Computed values

- YCu₄Ga (space group Cmmm), Zn incorporated on the Ga sublattice, sublattice concentration 1/6: HSE ΔE_sub 0.57 eV
- ordered In₀.₆Ga₀.₄P₀.₂Sb₀.₈ (space group Imm2), As incorporated on the Sb sublattice (site 1 of 4), sublattice concentration 1/12: WC (remark: doubtful: it includes the strain energy of another functional's geometry) ΔE_sub -0.23 eV
- rhombohedral Sb₂Te₃ (space group R3̄m), Ga incorporated on the Sb sublattice, sublattice concentration 1/14: PET-OMAD-S+D3(BJ) (machine-learned potential) ΔE_sub -0.15 eV
- ordered MnP₀.₂₅As₀.₇₅ (space group Pm), Ti incorporated on the Mn sublattice (site 2 of 4), sublattice concentration 1/16: MACE-MPA-0 (machine-learned potential) ΔE_sub -0.82 eV
- SrCuSF (space group P4/nmm), P incorporated on the S sublattice, sublattice concentration 1/8: GGA-PBEsol ΔE_sub 1.36 eV
- tetragonal Pt₃Al (space group P4/mbm), Ga incorporated on the Pt sublattice (site 2 of 3), sublattice concentration 1/24: OFR2 (remark: doubtful: it includes the strain energy of another functional's geometry) ΔE_sub -0.67 eV
- SrGeOSe₂ (space group P2₁2₁2₁), La incorporated on the Sr sublattice, sublattice concentration 1/8: HSE ΔE_sub 0.58 eV
- HfAuIn (space group P6̄m2), Ag incorporated on the Au sublattice, sublattice concentration 1/12: HSE (remark: doubtful: it includes the strain energy of another functional's geometry) ΔE_sub 0.67 eV
- hexagonal WN (space group P6̄m2), Rh incorporated on the W sublattice, sublattice concentration 1/18: DFT-LDA (remark: doubtful: it includes the strain energy of another functional's geometry) ΔE_sub 0.23 eV
- Sn3As2Se6 (space group P-3), Pb substituting for Sn (6-fold site), 1 in 9: r²SCAN ΔE_sub -0.59 eV
- Sc₄AgAl₃ (space group Pmmm), Zr incorporated on the Sc sublattice (next to 8 Al), sublattice concentration 1/16: r2SCAN+SOC (remark: doubtful: it includes the strain energy of another functional's geometry) ΔE_sub 0.31 eV
- V5S4 (space group I4/m), Pd substituting for V (7-fold site), 1 in 15: BEEF-vdW (remark: doubtful: it includes the strain energy of another functional's geometry) ΔE_sub 1.62 eV
- In₅GaP₃As₃ (space group Pmm2), Te incorporated on the P sublattice (site 3 of 3), sublattice concentration 1/6: SevenNet-0+D3(BJ) (machine-learned potential) ΔE_sub 0.29 eV
- Tl2PbZrSe4 (space group C2/c), Sc substituting for Zr, 1 in 4: vdW-DF3-opt2 (remark: doubtful: it includes the strain energy of another functional's geometry) ΔE_sub -0.07 eV
- RbBr₄ (space group P1), Na incorporated on the Rb sublattice (9-fold site), sublattice concentration 1/6: r2SCAN+D4 (remark: doubtful: it includes the strain energy of another functional's geometry) ΔE_sub 0.92 eV
- geikielite (MgTiO₃) (space group R3̄), In incorporated on the Mg sublattice, sublattice concentration 1/8: PET-OMat-S (machine-learned potential) ΔE_sub 3.27 eV
- Fe₅Co₃Pt₈ (space group Pm), Ru incorporated on the Fe sublattice (site 3 of 5), sublattice concentration 1/10: HSE ΔE_sub 1.27 eV
- stannite Cu₂HgSnSe₄ (space group I4̄2m), Fe incorporated on the Sn sublattice, sublattice concentration 1/4: r²SCAN ΔE_sub 0.45 eV
- LiScI₄ (space group C2/m), Se incorporated on the I sublattice (next to 1 Li and 2 Sc), sublattice concentration 1/24: PET-OMat-S+D3(BJ) (machine-learned potential) ΔE_sub 1.21 eV
- Mn₂CoGe (space group F4̄3m), Nb incorporated on the Ge sublattice, sublattice concentration 1/8: PET-OMat-S (machine-learned potential) ΔE_sub 0.90 eV
- TaMnCo2 (space group Fm-3m), V substituting for Mn, 1 in 8: r²SCAN ΔE_sub 0.51 eV
- CaPd₂PAs (space group I4mm), Bi incorporated on the As sublattice, sublattice concentration 1/9: SevenNet-l3i5 (machine-learned potential) ΔE_sub 0.92 eV
- ordered AlP₀.₂As₀.₂Sb₀.₆ (space group R3m), Si incorporated on the Al sublattice (next to 3 P and 1 Sb), sublattice concentration 1/20: r²SCAN ΔE_sub 2.03 eV
- GaB₂P₃ (space group P3m1), Zn incorporated on the Ga sublattice (site 1 of 2), sublattice concentration 1/8: GGA-PBEsol ΔE_sub -0.15 eV
- Co₃CuAl₄ (space group P4/mmm), Ge incorporated on the Al sublattice (13-fold site), sublattice concentration 1/16: r²SCAN (remark: doubtful: the cells may be in different spin or electronic states, so their differences needn't come from the stated change) ΔE_sub 0.92 eV
- SrIn₂SnO₆ (space group R3), Ga incorporated on the Sn sublattice, sublattice concentration 1/4: r²SCAN ΔE_sub 2.09 eV
- Mg4Pt2PdAu (space group R-3m), Ag substituting for Pt, 1 in 8: r2SCAN+SOC (remark: doubtful: it includes the strain energy of another functional's geometry) ΔE_sub 1.31 eV
- L10 CoPt (space group P4/mmm), Sc incorporated on the Co sublattice, sublattice concentration 1/16: HSE (remark: doubtful: it includes the strain energy of another functional's geometry) ΔE_sub -2.91 eV
- PdNiSb (space group F4̄3m), Pb incorporated on the Sb sublattice, sublattice concentration 1/8: GGA-PBEsol ΔE_sub 0.85 eV
- NbVSb4 (space group Cm), Ta substituting for Nb, 1 in 6: HSE ΔE_sub 0.39 eV
- hexagonal perovskite BaNiO₃, Se incorporated on the Ni sublattice, sublattice concentration 1/6: SCAN+rVV10 (remark: doubtful: it includes the strain energy of another functional's geometry) ΔE_sub 1.12 eV
- Ba₆IrPt₂ (space group R3̄), Co incorporated on the Ir sublattice, sublattice concentration 1/4: r²SCAN ΔE_sub 2.21 eV